First-principles data

SiH2Cl2* → SiH2Cl* + Cl* on the Si-terminated NbSi2(10-12) surface with 7.8 CH3/nm² preadsorbed, 1.53 nm² cell by r2SCAN+rVV10//rev-vdW-DF2 (remark: the same calculation in rev-vdW-DF2 missed its lab check on clean surfaces' barriers; the surface itself rearranges; the layer rearranges into a higher form than its reference, and a lower one may exist; may include a further rebuilding of the surface; any barrier to entering the layer is left out) → energy of the transition state relative to the gas-phase reactant 0.69 eV
Sn diffusion along the coincidence interface of Cu(111) with bcc Ta(110), matched at 14:10 surface cells, rotated by 10.2°, Ta strained by 3.1% and -2.7% by RPBE (remark: the same calculation in r2SCAN missed its lab check; an idealized interface; may depend on the cell's width) → migration barrier of the pair of substitutional Sn and a vacancy on Cu sites (along [-101]) 1.08 eV, migration barrier of the pair of substitutional Sn and a vacancy on Cu sites (along [1-21]) 1.08 eV
alpha-Al2O3 (R-3c), Hg substitutional on Al (Hg_Al), charge +2, spin 1/2, about C1 symmetry, nucleus: Al with 6 O at 1.84 to 1.99 Å, 1.87 Å from the atom with the most spin by DD-PBE0 on HSE06 geometries (remark: the isotropic part lacks core polarization) → isotropic ²⁷Al hyperfine coupling a -10.8 MHz, axial ²⁷Al hyperfine coupling b (A∥ = a + 2b) 1.03 MHz
amorphous indium-zinc oxide (1:1 In:Zn), O atom (bonded to 1 In and 3 Zn; 2.77 Å from the defect) at interstitial H (charge -1; as H on metal; nearest metals Zn at 1.7 Å, Zn at 1.8 Å, Zn at 2.8 Å, Zn at 3.1 Å and In at 3.5 Å) by HSE06 on r2SCAN geometries (remark: such values missed their lab check; a learned potential made the glass; usually not the lowest form at this charge) → quadrupole coupling C_Q of ¹⁷O -1.97 MHz
zinc-blende ZnSe (F-43m), Se on the Zn site (Se_Zn), net spin 0 μB at charge +2 and 1 μB at charge +1 by HISS + one-dimensional multiphonon theory with HSE06 coupling (remark: a lower electronic state was found; the carrier changes its orbital on the way; such values missed their lab check badly, and real capture can be far faster) → direct multiphonon capture cross-section at 300 K (hole capture at charge +1) 3e-19 cm²
ruthenium segregated at the Rh(111)∥Ti(0001) coincidence interface, most stable site, one solute atom per 1.00 nm², matched at 16:13 surface cells, rotated by 13.9°, Ti strained by 1.6% and 1.6% by DFT-r2SCAN (remark: an idealized interface, with no sites tried inside the Ti; a lower structure may exist) → shortest Ru-Rh distance from the solute 2.64 Å, Bader charge of the Ru solute 0.21 e, Hirshfeld magnetic moment of the Ru solute 0.00 μB, Voronoi volume of the Ru solute 13.8 Å³
substitutional Ta on a Ti site at the C54 TiSi2(001)/Si-terminated 3C-SiC(111) coincidence interface, most stable site, one solute atom per 0.59 nm², matched at 3:7 surface cells, rotated by 10.7°, SiC strained by 1.6% and 1%, with a the shortest axis and c the longest by DFT-r2SCAN (remark: an idealized interface, with no sites tried inside the SiC) → shortest Ta-Si distance from the solute 2.62 Å, shortest Ta-Ti distance from the solute 3.15 Å, Bader charge of the Ta solute 0.97 e, Voronoi volume of the Ta solute 14.8 Å³
reaction Pt(CH3)3(Cp)* → Pt(cyclo[CCHCHCHCH])(CH3)3* + H* on Si-terminated PtSi(011) (axes b < a < c) precovered with 17.7 Pt per nm², 1.58 nm² cell by harmonic transition-state theory on rev-vdW-DF2 (remark: this method missed its lab check on clean surfaces' barriers; an adsorbed state may be short-lived; the surface itself rearranges; may be too fast, as any rise to the separated fragments isn't counted) → log10 of the forward rate constant in s⁻¹ (200 °C) 4.8, log10 of the forward rate constant in s⁻¹ (300 °C) 6.3, log10 of the forward rate constant in s⁻¹ (400 °C) 7.4